{"formula": "free pair of neutral lithium and scandium atoms", "case": "positive sign corresponds to δ+ on Sc, lowest electronic state obtained", "xc": "scalar-relativistic r²SCAN", "dipole moment (0.3 Å apart) [D]": 0.48, "dipole moment (0.35 Å apart) [D]": 0.47, "dipole moment (0.4 Å apart) [D]": 0.49, "dipole moment (0.45 Å apart) [D]": 0.50, "dipole moment (0.5 Å apart) [D]": 0.49, "dipole moment (0.6 Å apart) [D]": 3.09}
{"formula": "gaseous Ti(C13H15)(C7H7) (C13H15 has SMILES CC(C)(C)[c-]1ccc2ccccc21, C7H7 has SMILES C1=CC=C[CH-]C=C1)", "case": "from the crystal with space group P21/c, 4 formula units per primitive cell, hypothetical packing copied from the Zr analogue", "xc": "rev-vdW-DF2", "dipole moment [D]": 1.84, "mean Ti-C bond length [Å]": 2.271}
{"formula": "an isolated pair of neutral P and Ti atoms", "case": "lowest electronic state found, positive if the Ti end is positive", "xc": "scalar-relativistic r²SCAN", "dipole moment (0.15 Å apart) [D]": -1.10, "dipole moment (0.2 Å apart) [D]": -0.88, "dipole moment (0.25 Å apart) [D]": 2.56, "dipole moment (0.3 Å apart) [D]": -0.16, "dipole moment (0.35 Å apart) [D]": -0.64, "dipole moment (0.4 Å apart) [D]": 6.38}
{"formula": "gaseous MoO(NMe2)2", "case": "name: bis(dimethylamido)oxomolybdenum", "xc": "ωB97M-V without VV10//ωB97X-D3(BJ)", "dipole moment [D]": 3.54}
{"formula": "free pair of neutral vanadium and gallium atoms", "case": "positive sign corresponds to δ+ on Ga, lowest electronic state obtained", "xc": "scalar-relativistic r²SCAN", "dipole moment (0.6 Å apart) [D]": -2.51, "dipole moment (0.7 Å apart) [D]": -3.22, "dipole moment (0.8 Å apart) [D]": -3.76, "dipole moment (0.9 Å apart) [D]": -5.38, "dipole moment (1 Å apart) [D]": -5.76, "dipole moment (1.1 Å apart) [D]": -5.37}
{"formula": "gaseous AlMe2(NHtBu)", "case": "name: (tert-butylamido)dimethylaluminium", "xc": "ωB97M-V without VV10//ωB97X-D3(BJ)", "dipole moment [D]": 0.61}
{"formula": "gaseous Cu2(C6H8)(hfac)2 (C6H8 has SMILES C=CC#CCC)", "case": "from the crystal with space group Aea2, 4 formula units per primitive cell, an ordered model of a disordered crystal", "xc": "rev-vdW-DF2", "dipole moment [D]": 6.09, "mean Cu-O bond length [Å]": 1.935, "mean Cu-C bond length [Å]": 1.968}
{"formula": "gaseous WHF5", "xc": "PBE0-D3(BJ)", "dipole moment [D]": 0.64, "HOMO energy [eV]": -10.31, "calculated HOMO-LUMO gap [eV]": 6.16, "zero-point energy [kJ/mol]": 54.7, "standard entropy at 298 K [J/(mol K)]": 357, "harmonic wavenumber of the strongest infrared band [cm-1]": 705}
{"formula": "gaseous Ru(dmbd)(CO)2", "case": "dmbd: 2,3-dimethylbutadiene", "xc": "ωB97X-D3(BJ)", "dipole moment [D]": 3.22}
{"formula": "gaseous Ru(C12H17O)(C5Me5) (C12H17O has SMILES C=C(C)C=C1C=C([O-])CC(C)(C)C1)", "case": "from the crystal with space group P21/c, 4 formula units per primitive cell", "xc": "rev-vdW-DF2", "dipole moment [D]": 5.28, "mean Ru-C bond length [Å]": 2.204}
{"formula": "gaseous CF2Cl2", "case": "name: dichlorodifluoromethane", "xc": "ωB97M-V without VV10//ωB97X-D3(BJ)", "dipole moment [D]": 0.54, "mean static electronic polarizability [Å³]": 6.64}
{"formula": "gaseous LuI3", "xc": "PBE0-D3(BJ)", "dipole moment [D]": 0.00, "HOMO energy [eV]": -7.73, "calculated HOMO-LUMO gap [eV]": 4.86, "zero-point energy [kJ/mol]": 3.9, "standard entropy at 298 K [J/(mol K)]": 394, "harmonic wavenumber of the strongest infrared band [cm-1]": 203}
{"formula": "free pair of neutral copper and tantalum atoms", "case": "positive sign corresponds to δ+ on Ta, lowest electronic state obtained", "xc": "scalar-relativistic r²SCAN", "dipole moment (0.8 Å apart) [D]": 3.60, "dipole moment (0.9 Å apart) [D]": 3.76, "dipole moment (1 Å apart) [D]": 3.84, "dipole moment (1.1 Å apart) [D]": 3.78, "dipole moment (1.2 Å apart) [D]": 3.59, "dipole moment (1.3 Å apart) [D]": 3.38}
{"formula": "free pair of neutral neon and selenium atoms", "case": "positive sign corresponds to δ+ on Se, lowest electronic state obtained", "xc": "scalar-relativistic r²SCAN", "dipole moment (1.6 Å apart) [D]": -2.56, "dipole moment (1.8 Å apart) [D]": -1.89, "dipole moment (2 Å apart) [D]": -1.41, "dipole moment (2.2 Å apart) [D]": -0.92, "dipole moment (2.4 Å apart) [D]": -0.59, "dipole moment (2.6 Å apart) [D]": -0.37}
{"formula": "gaseous Zn(NMe2)", "case": "name: (dimethylamido)zinc", "xc": "ωB97M-V without VV10//ωB97X-D3(BJ)", "dipole moment [D]": 0.49}
{"formula": "free pair of neutral strontium and ruthenium atoms", "case": "positive sign corresponds to δ+ on Ru, lowest electronic state obtained", "xc": "scalar-relativistic r²SCAN", "dipole moment (0.3 Å apart) [D]": -2.46, "dipole moment (0.35 Å apart) [D]": 3.66, "dipole moment (0.45 Å apart) [D]": 0.83, "dipole moment (0.5 Å apart) [D]": 0.46, "dipole moment (0.6 Å apart) [D]": 0.82, "dipole moment (0.7 Å apart) [D]": 0.79}